Calculated properties

copper (Fm-3m), cobalt impurity atom on the (100) facet, Co adatom at the step of unreconstructed vicinal (9 -1 1), 11.4 Å wide terraces, one Co every 7.6 Å along the [011] step direction
functional: LDA on rescaled PBEsol geometries
local magnetic moment on Co: 1.7 μ_B

transition state of the gas-phase ligand exchange Ru(CH2CHCH2)2(cod) + Al(CH3)3 → Ru(CH2CHCH2)(CH3)(cod) + Al(CH2CHCH2)(CH3)2, singlet path, step 1 of 2; cod: 1,5-cyclooctadiene
functional: ωB97X-D3(BJ)
r_Al–C (bond formed during the reaction): 2.31 Å
Al-C MBO (bond formed on reaction): 0.80

MgO(100), initially bare, with O swapped for 2 F at 11.4 nm⁻², recoil ejection of MgF from the surface, whole MgF group kicked away from the surface along its normal, ligands shared with neighbours included, 4 Mg-F and 1 F-Mg surface bonds, Mg 0.45 Å below the topmost atom, 1.41 nm² slab cell at 0 K, single trajectory, 13.8 eV recoil
functional: r2SCAN molecular dynamics
Δz(MgF, t = 6.96 fs): 0.540 Å
Δz(MgF, t = 14.26 fs): 1.07 Å
Δz(MgF, t = 20.67 fs): 1.51 Å
Δz(MgF, t = 28.68 fs): 2.01 Å
Δz(MgF, t = 38.25 fs): 2.53 Å
Δz(MgF, t = 49.17 fs): 3.06 Å

the reactant complex of the gas-phase ligand exchange BBr3 + Al(C2H5)3 → BBr2CH2CH3 + Al(C2H5)2Br, singlet
functional: ωB97X-D3(BJ)
S − S(separated reactants) at 298 K and 1 bar: -185.2 J/(mol K)
Hirshfeld fragment charge (first reactant): -0.51 e

interstitial hydrogen in amorphous indium germanium oxide (In:Ge = 5:1)
functional: r2SCAN
remark: a learned potential made the glass; not checked against measurements; the RPA puts such levels lower in energy; some of its traps are shallow in r2SCAN, and may ionise in a larger cell
standard deviation among sites of the thermodynamic charge transition level (+1/-1): 0.16 eV
std. dev. of ε(+1/-1) across sites, each charge state taken after any hop to lower energy: 0.16 eV

surface reaction Ru(C2H5)Cl3(ads) + H(ads) → RuCl3(ads) + C2H6(ads) on Al/Ru-terminated RuAl(110)
functional: harmonic transition-state theory on RPBE//rev-vdW-DF2
remark: the saddle is only one stage's, and another may be higher; DFT didn't follow the whole path
log10 k_fwd (s⁻¹ per site, unit coverages) at 200 °C: 5.1
log10 k_fwd (s⁻¹ per site, unit coverages) at 300 °C: 6.6
log10 k_fwd (s⁻¹ per site, unit coverages) at 400 °C: 7.6
log₁₀(k_−1/s⁻¹), reverse step, per site with θ = 1 for each reacting adsorbate, T = 300 °C: 9.0

hydroxylated α-Al2O3(0001) slab bearing 15.3 bridging OH per square nanometer of surface, band of the rock of CH3 bonded to C (mixed with the twist of CH2 bonded to C and Zn; the higher in wavenumber of 2 such; one mode per cell) at the reacting site after the step O-SiMe3* + ZnEt2 → O-ZnEt* + SiMe3Et (earlier: SiMe3(NMe2) binds at O-H and loses NMe2 as HNMe2), 1.4 nm² per periodic cell
functional: PBEsol
remark: not checked against measurements; another conformer than in r2SCAN+rVV10; the product may have lower forms; rough, from few k-points
integrated IR absorption intensity per cell, summed over both in-plane polarisations: 4.0 km/mol

zinc(II) oxide, vacancy–Ag defect pair (V_Zn–Ag_Zn), charge 0, spin 1/2, about Cs symmetry, nucleus: O with 3 Zn at 2.01 Å, with the most spin
functional: HSE06
¹⁷O A-tensor eigenvalue of smallest magnitude: 72.6 MHz
¹⁷O A-tensor eigenvalue of intermediate magnitude: 72.6 MHz
oxygen-17 hyperfine interaction tensor eigenvalue farthest from zero: -312 MHz
core correction A1c to the ¹⁷O Fermi-contact hyperfine coupling: 110 MHz

gaseous SiCl3(OiPr), name: trichloro(isopropoxy)silane
functional: G0W0@ωB97X-D3(BJ)//ωB97X-D3(BJ)
binding energy of occupied level 13, counted from the highest, with levels of like energy grouped: 16.1 eV
binding energy of occupied level 14, counted from the highest, with levels of like energy grouped: 16.7 eV
binding energy of occupied level 15, counted from the highest, with levels of like energy grouped: 18.5 eV

tetragonal strontium titanium oxide (I4/mcm), Ir-for-Ti substitution, charge +2, spin 3/2, about C1 symmetry, nucleus: O with 1 Ir at 1.89 Å, 1 Ti at 2.12 Å and 2 Sr at 2.67 to 2.77 Å, 1.89 Å from the atom with the most spin, mean of 2 alike
functional: HSE06
remark: some of the distortion may be the host's own
¹⁷O A-tensor eigenvalue of smallest magnitude: 7.29 MHz
¹⁷O A-tensor eigenvalue of intermediate magnitude: -11.6 MHz
oxygen-17 hyperfine interaction tensor eigenvalue farthest from zero: -12.2 MHz
core correction A1c to the ¹⁷O Fermi-contact hyperfine coupling: 9.84 MHz

indium(III) phosphide, P–P defect pair (P_In–P_In), charge -1, spin 1/2, about C1 symmetry, nucleus: In with 4 P at 2.54 to 2.66 Å, 4.39 Å from the atom with the most spin
functional: r2SCAN on HSE06 geometries
remark: this charge is never the stable one; the isotropic part lacks core polarization; in a test radical the isotropic part was over 25% off the all-electron value
¹¹⁵In isotropic hyperfine constant: 306 MHz
¹¹⁵In dipolar hyperfine coupling T (A∥ = A_iso + 2T): 7.76 MHz

tantalum at a Σ3 (112)[1-10] symmetrical tilt grain boundary in face-centered cubic iridium, substituted for Ir, areal solute concentration 5.52 atoms/nm²
functional: PBEsol + Landauer transport
remark: the same calculation in r2SCAN missed its lab check on pure metals' clean boundaries; the solute hardly binds there; the solute's site lies off the boundary plane; may not be converged
excess specific resistance relative to the clean boundary: 0.322 fΩ m²
resistance-area product: 0.884 fΩ m²
⟨R⟩, average electron reflection probability: 64.0 %
specific Landauer conductance (per unit area): 0.7237 ×10¹⁵ S/m²